Q: What does DFT (r2SCAN) give for ordered Mo0.5W0.5N [No. 187] (P-6m2 ordered phase, 25% dissimilar pairs)?
A: The density of states within about 0.4 eV of the Fermi level is 0.558 states/eV per atom and the energy relative to the P-6m2 order with 8% unlike pairs is -15.00 meV/atom.

Q: What does DFT (PBE) give for NiZnNI [R3m]?
A: The formation energy is 0.45 eV/atom.

Task: estimate the DFT (PBEsol) result for RuNiAl2 [P4/mmm].
Answer: density of states within about 0.2 eV of the Fermi level 0.359 states/eV per atom and mean Fermi velocity 5.232 10⁵ m/s

Q: What does PET-MAD-S 1.6 (machine-learned potential) give for BaSrTiSnO6 [Pmmm]?
A: The volume is 13.1 Å³/atom.